{"compound": "SrPdPtGa₅", "space_group": "Imm2, no. 44", "method": "r2SCAN meta-GGA", "L* (CIELAB colour)": 85, "colour parameter a*": -1, "b* value": 4, "C*": 4}
{"compound": "Sc₃Ru₃SiAs₂", "space_group": "P6̄2m, no. 189", "method": "r2SCAN meta-GGA", "⟨ε_2^inter⟩ (800–2500 nm)": 8.9}
{"compound": "Pd₅Ga", "space_group": "C2/m, no. 12", "method": "r2SCAN meta-GGA", "⟨ε_2^inter⟩ (800–2500 nm)": 43}
{"compound": "C₅H₉NO₃S", "space_group": "P1̄, no. 2", "method": "HSE06 hybrid DFT", "calculated bandgap energy [eV]": 3.8}
{"compound": "CaCoAs2", "space_group": "P4/nmm", "method": "r2SCAN meta-GGA", "nearest-neighbour Co–As distance [Å]": 2.32, "closest As–As contact distance [Å]": 2.76, "nearest-neighbour Ca–As distance [Å]": 3.05}
{"compound": "K(O2)4", "space_group": "P1", "method": "r2SCAN meta-GGA", "density of states effective mass for electrons [m0]": 5.3, "conduction band effective density of states N_c at 300 K [cm⁻³]": 3e+20, "energy offset of the next same-spin conduction band [eV]": 0.24, "energy distance to the bottom of the conduction band of opposite spin [eV]": 0.17, "hole effective mass m_h* [m0]": 13, "density of states effective mass of holes [m0]": 9.5}
{"compound": "Ba2CuZn", "space_group": "Amm2", "method": "r2SCAN meta-GGA", "Ba 5d projected DOS at the Fermi level (states/eV per Ba atom)": 1.00, "Cu 3d projected DOS at the Fermi level (states/eV per Cu atom)": 0.051, "Zn 3d projected DOS at the Fermi level (states/eV per Zn atom)": 0.006}
{"compound": "La₂CoSi₃", "space_group": "P6/mmm, no. 191", "method": "r2SCAN meta-GGA", "principal EFG component V_zz at the Co site [×10²¹ V/m²]": 7.02, "η of the EFG at Co": 0.56, "size of the Co NMR quadrupolar coupling C_Q [MHz]": 71.3, "highest Co NQR frequency [MHz]": 14.8, "principal EFG component V_zz at the Si site [×10²¹ V/m²]": 2.35, "η of the EFG at Si": 0.47}
{"compound": "Sc6Mg2ON", "space_group": "Fm-3m", "method": "r2SCAN meta-GGA", "mean Bader basin volume V_Bader of Sc [Å^3]": 18.9, "mean Bader basin volume V_Bader of Mg [Å^3]": 19.7, "mean Bader basin volume V_Bader of O [Å^3]": 13.3, "mean Bader basin volume V_Bader of N [Å^3]": 15.6}
{"compound": "CuAs", "space_group": "P6₃/mmc, no. 194", "method": "r2SCAN meta-GGA", "ħω_p [eV]": 7.57, "r.m.s. Fermi speed [×10⁵ m/s]": 8.89, "bulk resistivity × electron mean free path [×10⁻¹⁶ Ω m²]": 8.03, "smallest principal plasma frequency [eV]": 7.38, "maximum plasma frequency [eV]": 7.95, "best-axis ρλ [×10⁻¹⁶ Ω m²]": 7.24}
{"compound": "C10H8Br2N2Pd", "space_group": "C2/c", "method": "r2SCAN+rVV10 shifted to the HSE06 gap", "n_∞": 2.01, "electronic dielectric constant": 4.06, "index of refraction n for 589 nm light": 2.12, "static electronic birefringence": 0.558, "double refraction for 589 nm light": 0.665, "constringence": 11}
{"compound": "RhPt₆Ag", "space_group": "P4/mmm, no. 123", "method": "r2SCAN meta-GGA", "unscreened free-electron (Drude) plasma energy [eV]": 5.99, "unscreened plasma energy (minimum over polarisation directions) [eV]": 5.28, "−ε_1/ε_2 at 633 nm": 0.85, "total solar absorptance of an opaque surface [%]": 23, "visible light transmission (VLT) through a 10 nm film [%]": 17, "width of the hyperbolic frequency range [eV]": 0.00}
{"compound": "GeO", "space_group": "Pbcm, no. 57", "method": "r2SCAN+rVV10", "average electron effective mass [m0]": 0.50}
{"compound": "LaPdZn₃", "space_group": "Cmcm, no. 63", "method": "r2SCAN meta-GGA", "DOS(E_F) [per eV per atom]": 0.25}
{"compound": "SrLaAuS₃", "space_group": "P2₁/m, no. 11", "method": "r2SCAN+rVV10", "La 5d electron count per atom (filled states)": 1.8, "La 4f electron count per atom (filled states)": 0.2, "La 4f-band center vs. VBM (occupied states) [eV]": -2.03, "Au 5d electron count per atom (filled states)": 9.6, "Au 5d-band center vs. VBM (occupied states) [eV]": -3.91, "S 3p electron count per atom (filled states)": 4.9}
{"compound": "C₁₂H₁₄N₂O₂S₄", "space_group": "P2₁/c, no. 14", "method": "r2SCAN+rVV10", "E above hull [meV atom⁻¹]": 174, "energy of cohesion [eV atom⁻¹]": 4.66, "calculated density [g cm⁻³]": 1.59}
{"compound": "K3GaSe3", "space_group": "P21/c", "method": "r2SCAN+rVV10 shifted to the HSE06 gap", "refractive index at 589 nm for light polarized along b": 2.12, "real part of the refractive index at 589 nm with the electric field 53° off the a axis": 2.12, "refractive index at 589 nm at 16° to the c axis": 2.17}
{"compound": "beta-GaO(OH)", "space_group": "Pmn21", "lab value": "GaO(OH) (orthorhombic, Pnma): refractive index 1.84", "method": "r2SCAN shifted to the HSE06 gap", "n_∞": 1.84, "electronic dielectric constant": 3.37, "index of refraction n for 589 nm light": 1.86, "static electronic birefringence": 0.012, "double refraction for 589 nm light": 0.012, "constringence": 58}
{"compound": "Y₃Cu₂Ga₇", "space_group": "R3̄m, no. 166", "method": "r2SCAN meta-GGA", "mean atomic volume [Å3/atom]": 18}
{"compound": "PtZnIn", "space_group": "P6̄2m, no. 189", "method": "r2SCAN meta-GGA", "interband contribution to ε_2 at 3 eV": 7.1, "interband contribution to ε_2 at 5 eV": 6.9}
{"compound": "CaNiIn", "space_group": "Pnma, no. 62", "method": "r2SCAN meta-GGA", "optical absorption per unit volume of a small spherical particle in water between 400 and 700 nm [μm²/μm³]": 23, "optical absorption per unit volume of a small spherical particle in water between 700 and 1350 nm [μm²/μm³]": 6.1}
{"compound": "VO(PO₄)", "space_group": "C2/c, no. 15", "method": "r2SCAN meta-GGA", "calculated smallest direct band-gap energy E_g,dir [eV]": 1.50}
{"compound": "V₃Cu₂N", "space_group": "P4₁32, no. 213", "method": "r2SCAN meta-GGA", "unscreened free-electron (Drude) plasma energy [eV]": 2.29, "energy of the lowest-lying plasmon [eV]": 14.21, "−ε_1/ε_2 at 633 nm": 0.04, "total solar absorptance of an opaque surface [%]": 40, "visible light transmission (VLT) through a 10 nm film [%]": 18, "⟨ε_2^inter⟩ (800–2500 nm)": 44}
{"compound": "YbAcS₃", "space_group": "Cmcm, no. 63", "method": "r2SCAN shifted to the HSE06 gap", "calculated E_onset − E_g [eV]": 0.04, "absorption threshold for vertical transitions at α = 10 μm⁻¹ [eV]": 1.96, "direct contribution to the absorption coefficient at 589 nm [per μm]": 46, "maximum theoretical PV efficiency for a 0.5-micrometer-thick absorber (direct absorption only) [%]": 25.3}